Calculated properties

wakefieldite (VYO₄) by PET-OMAD-S (machine-learned potential) => K_0 133 GPa; vs measured: bulk modulus = 138 GPa
Pb₂ScLiO₆ [R3] by r2SCAN+rVV10 => atomic volume 12.4 Å3/atom